Mn₂RbAsTe (I4mm, No. 107) by the RPA on the spins' coupling (on r2SCAN+U's orbitals) -> FM stabilisation energy in the random-phase approximation (RPA) -287 meV per magnetic atom, RPA superexchange coupling across one anion -71.7 meV
strontium niobium tungsten oxide (SrNbWO₆) (P4mm, No. 99) by r2SCAN (remark: the magnetic order is undecided) -> magnetic moment 0.00 μB/atom
CaCuO2 (C2) by r2SCAN+U -> crystallographic density D_x 4.16 g/cm³, decomposition energy (negative if stable) 180 meV/atom
lanthanum thulium manganese carbide (LaTmMn₂C₂) (P4̄m2, No. 115) by r2SCAN -> atomic volume 17.4 A^3/atom
TaOsMg₂K₄O₆F₆ (I4/mmm, No. 139) by r2SCAN+rVV10 -> maximum local moment m_max 1.16 μB, saturation magnetisation μ_0M_s 0.00 T, energy gain of the FM state over the most stable alternative spin configuration -165.9 meV per magnetic atom
zinc nickel oxide (ZnNiO₃) (R3̄, No. 148) by r2SCAN+U -> atomic volume 9.4 A^3/atom
caesium perchlorate (CsClO₄) (P4/ncc, No. 130) by r2SCAN -> bulk modulus 17 GPa; vs measured: CsClO4 (Pnma): bulk modulus = 15 GPa
thorium manganese iron boride (Th₃Mn₉Fe₂B₄) (P6/mmm, No. 191) by r2SCAN -> maximum local moment m_max 2.78 μB, saturation magnetisation μ_0M_s 1.28 T, abs(P(E_F)) 46 %, energy gain of the FM state over the most stable alternative spin configuration 29 meV per magnetic atom